According to PBEsol+D3, a (11-20)-oriented BaCu2Se2 surface (P-3m1) (10.4 Å thick film) (remark: doubtful: it includes the strain energy of another functional's geometry) has a specific surface energy of 0.51 J m-2.
According to DFT (PBEsol), a (11-20)-oriented V3AgS6 surface (R-3) (8.2 Å thick film) (remark: doubtful: the reference from which the result counts may be unsound) has a specific surface energy of 0.37 J m-2.
At the r²SCAN+rVV10 level, Ti substituting for Cu in CuO (P42/mmc) (1 in 16) (remark: doubtful: it includes the strain energy of another functional's geometry) shows a substitution energy of -5.53 eV.
At the DFT (PBEsol) level, a neutral Si interstitial in Ge7Si7C2 (Cm) (32-atom cell, from the pure elements) (remark: doubtful: it relaxed to a cell whose proportions differ from the given one's by over 8%) shows a formation enthalpy of 1.28 eV.
At the r²SCAN+D3(BJ)-ATM level, a (1 0 0)-oriented CdHg2Se2Te surface (Cmc2_1) (19.8 Å thick film) (remark: doubtful: it includes the strain energy of another functional's geometry) shows a specific surface energy of 0.24 J m-2.
According to MS-PBEl, a neutral Hf-on-Ca antisite (Hf_Ca) (site 1 of 2) in ordered CaHf0.5Zr0.5Sb2 (P2/m) (vs. pure elements, 32 atoms/cell) (remark: doubtful: it includes the strain energy of another functional's geometry) has a formation enthalpy of 1.54 eV.
According to HISS, Co3Ni2Ag (P-6m2) has a theoretical electronic band gap of 0.00 eV.
At the DFT (PBEsol) level, CaP (P-62m) shows a theoretical widest gap in the density of states around EF of 0.271 eV and a theoretical HOMO-LUMO energy gap ΔEHL of 0.271 eV.